Calculations on the (11-20) surface of La2Pt2SbP (P3m1) (8.8 Å film) with r2SCAN+SOC (remark: doubtful: it includes the strain energy of another functional's geometry) yield a surface energy of 1.0 J/m2.

Calculations on a (110)-oriented surface of Ir-Rh compound Ir₂Rh (P4/mmm) (7.6 Å thick layer) with r2SCAN+SOC yield a density of states within about 0.2 eV of the Fermi level of 1.406 states/eV per atom.